Within HSE06, BeZn$_3$Se$_4$ (P$\bar{4}$3m, no. 215) is found to have a computed smallest direct gap of 2.942 eV. MgLaCu$_2$ (Fm$\bar{3}$m, no. 225) (+3.6% biaxial strain in the (111) plane, other dimensions held) was studied in GGA-PBEsol (remark: doubtful), where its E$_{strained}$ − E$_{unstrained}$ equals 18.58 meV atom⁻¹. Within r²SCAN, ZnMoN$_2$ (P6$_3$/mmc, no. 194) is found to have a V/N of 9.8 Å³ per atom. Within LDA, B2 RhAl (Pm$\bar{3}$m, no. 221) is found to have a density of states within about 0.2 eV of the Fermi energy of 0.267 states/eV per atom and an average electron speed at the Fermi level of 5.008 10⁵ m/s. In$_2$GaAs$_2$Sb (P3m1, no. 156) (+0.8% uniaxial strain along [0001]) was studied in HSE12, where its computed energy band gap equals 0.00 eV. Within GGA-PBEsol, ordered Mg$_{0.25}$Cd$_{0.75}$Te (P3m1, no. 156) (-1% uniaxial strain along [1-100]) (remark: without LO-TO splitting) is found to have a highest phonon wavenumber at q = 0 (without LO–TO splitting) of 257 cm^-1. SnZrS$_2$Te$_2$ (Cm, no. 8) was studied in rev-vdW-DF2, where its formation energy from the elements equals -0.77 eV atom⁻¹. Within MEAM (force field), VPt (P4/mmm) (+1% uniaxial strain along [001]) (remark: without LO-TO splitting) is found to have a highest phonon wavenumber at q = 0 (without LO–TO splitting) of 326 cm^-1. Within BLYP+D3(BJ), CaO4Br2 (Ccce) is found to have an average electron effective mass of 0.71 m_0. Within PET-OMat-S (machine-learned potential), ordered In$_{0.75}$Ga$_{0.25}$P (P$\bar{4}$m2, no. 115) is found to have a formation energy from the elements of -0.26 eV atom⁻¹. RbIrS$_2$ (R$\bar{3}$m, no. 166) was studied in RPA@r2SCAN, where its formation energy from the elements equals -0.88 eV atom⁻¹. Within GGA-PBEsol, SrVNiAs$_2$ (I$\bar{4}$m2, no. 119) is found to have a density of states within about 0.2 eV of the Fermi energy of 0.498 states/eV per atom, a spin polarisation near the Fermi level of 62.74 %, a G$_H$ of 35.08 GPa, a Young's modulus E in the Hill approximation of 90.93 GPa, a second-order elastic constant C$_{11}$ of 140.5 GPa and a second-order elastic constant C$_{12}$ of 51.57 GPa. Within r²SCAN, Ca$_4$Cu$_4$SbAs$_3$ (I4mm, no. 107) is found to have a unit-cell parameter a of 5.994 angstrom, a unit cell dimension c of 13.57 angstrom, a ρ$_{calc}$ of 5.184 g/cm3, an average nearest-neighbor distance ⟨d$_{NN}$⟩ of 2.720 angstrom, a minimum first-shell distance around Ca of 2.902 angstrom and a longest Ca–X distance (X = first-shell neighbor) of 3.424 angstrom. Cs$_2$SeI$_4$ (I4/mmm, no. 139) (+1.5% biaxial strain in the (001) plane) was studied in r²SCAN, where its computed energy band gap equals 1.81 eV. Within GGA-PBEsol, ordered Cd$_{0.75}$Zn$_{0.25}$Se (P$\bar{4}$3m, no. 215) (remark: doubtful) is found to have a direction-averaged optical dielectric constant of 9.614 and an isotropically averaged refractive index n(λ → ∞) of 3.101. Within GGA-PBEsol, Sc$_4$AsSe$_3$ (Cmmm, no. 65) (+2% biaxial strain in the (001) plane) is found to have a lowest Γ-point phonon frequency excluding acoustic modes (imaginary reported as negative) of 80.48 cm^-1. Within CAM-B3LYP, delafossite CuAlO2 (R-3m) is found to have a computed energy band gap of 6.91 eV. Within LAK, LiInO$_2$ (R$\bar{3}$m, no. 166) is found to have a formation energy from the elements of -2.03 eV atom⁻¹. AlB$_2$As$_3$ (I$\bar{4}$m2, no. 119) (at 2.5 GPa) was studied in r²SCAN, where its V/N equals 16.2 Å³ per atom. Within TM, Ti3RhPt2 (P4/mmm) is found to have a formation energy from the elements of -0.80 eV atom⁻¹. ZrAuGa (P$\bar{6}$m2, no. 187) was studied in r2SCAN+SOC, where its V/N equals 18.4 Å³ per atom. Within r²SCAN, MnGa4 (Im-3m) (at 4 GPa) is found to have a V/N of 16.6 Å³ per atom. Ag$_2$TeF$_6$ (P$\bar{3}$1m, no. 162) was studied in SevenNet-l3i5+D3(BJ) (machine-learned potential) (remark: without LO-TO splitting), where its highest phonon wavenumber at q = 0 (without LO–TO splitting) equals 506 cm^-1. TaW$_4$Mo (P$\bar{1}$, no. 2) was studied in r²SCAN, where its V/N equals 16.1 Å³ per atom.